DFT results

crystal	symmetry	system	theory	remark	result
Nb_Si defect 2.5 Å beneath the Ni/Si-terminated (111) surface of NiSi	-	b < a < c setting	rev-vdW-DF2	this method missed its lab check on pure metals; a whole plane shifted sideways, so it may depend on the slab's size	substitution energy (Nb taken from solid Nb, Si returned to solid Si) 1.29 eV; segregation energy (from the like site 4.9 Å deep, negative if this site is favored) -0.38 eV
β-Si3N4	P63/m	C on Si's site next to a vacancy of N, charge 0, spin 1/2, on the N site with 3 Si at a mean 1.73 Å, about Cs symmetry, nucleus: Si with 4 N at 1.73 to 1.74 Å, 5.17 Å from the atom with the most spin, mean of 2 alike	r²SCAN on HSE06 geometries	the isotropic part lacks core polarization	isotropic ²⁹Si hyperfine coupling a -6.48 MHz; axial ²⁹Si hyperfine coupling b (A∥ = a + 2b) -0.40 MHz
SiIOC(CH₃)(CHC(CH₃)(O))(a) → SiOC(CH₃)(CHC(CH₃)(O))(a) + I(a) on CoSi₂ (111) with Si termination	-	-	r²SCAN+rVV10//rev-vdW-DF2	the same calculation in rev-vdW-DF2 missed its lab check	activation barrier from the adsorbed reactant 0.73 eV
bare Ru(0001)	-	reaction MeSH → CH3S* + H* (by C-H scission; MeSH = methanethiol), 1.01 nm² cell	r²SCAN+rVV10	-	Bader charge of the reacting C atom at the transition state -0.24 e; Bader charge of the reacting H atom at the transition state 0.01 e